Computed values

amorphous oxide with a metal composition of In:Ga:Zn = 3:1:2, O atom (bonded to 3 In and 1 Zn; 2.54 Å from the defect) at interstitial H (charge -1; as H on metal; nearest metals Ga at 1.8 Å, In at 1.8 Å, Zn at 2.9 Å, In at 3.0 Å and In at 3.3 Å) by HSE06 on r²SCAN geometries (remark: such values missed their lab check; a learned potential made the glass; usually not the lowest form at this charge) → ¹⁷O quadrupole coupling C_Q (eQV_zz/h) 2.35 MHz
amorphous Si₃N₄ with 4.3×10¹⁴ cm⁻² NH₂ and 4.3×10¹⁴ cm⁻² NH, reaction [C2F3O2]* + HfCp(NMe2)3 → NMe2* + [C2F3O2]Hf(C5H5)(NMe2)2 (HfCp(NMe2)3 = (cyclopentadienyl)tris(dimethylamido)hafnium) at a full inhibitor layer of CF3COOH (bound by CF3COOH + NH2* → C2O2F3* + NH3; 3.4 per nm²), surface cell area 1.16 nm² by ωB97M-V//r²SCAN+rVV10 (remark: not checked against measurements; a higher saddle may lie on the way; its edge-sharing tetrahedra may be unusually reactive; one patch of a glass that a learned potential made; the slab has a lower form) → energy of the transition state with respect to the separated reactants 2.02 eV, Ea from the adsorbed state 2.92 eV